DFT results

Formula; Symmetry; System; Functional; Remark; Result
CrB-type TaB(001) slab; -; 9.4 Å film; DFT-PBE; doubtful: it includes the strain energy of another functional's geometry; γ_surf 3.50 J m⁻²
CoCuAl2(110) slab; No. 123; 4.0 Å film; DFT-PBEsol; -; magnetic moment per atom 0.20 μ_B/atom
Na2CuTiS4; No. 187; Ta_Ti center, 1 in 4; DFT-PBEsol; -; "lattice parameter a 4.018 Å; c-axis lattice parameter 11.67 Å; average bond length at the dopant site (5 nearest neighbors) 2.335 Å; change in average atomic volume 0.385 %"
MgZn4O5(100) slab; No. 82; 7.2 Å film; MACE-MPA-0 (machine-learned potential); -; γ_surf 1.66 J m⁻²
Ti2ZnSi; Pmmm; (110) surface, 6.8 Å film; PET-OMat-S (machine-learned potential); -; γ_surf 1.56 J m⁻²
MgSn3O4; No. 8; sheet, 2 layers; SevenNet-l3i5+D3(BJ) (machine-learned potential); -; energy of cleavage 0.55 J m⁻²
PbFBr; No. 129; Te_Br center, 1 in 8; HSE06@PBE; -; "calculated max. energy gap near EF 1.714 eV; calculated HOMO-LUMO gap 0.797 eV; cell spin magnetic moment 1 μ_B; largest local spin magnetic moment μ_spin 0.303 μ_B"
ZrTi4N5(001) slab; No. 71; 22.7 Å film; DFT-PBEsol; -; γ_surf 2.94 J m⁻²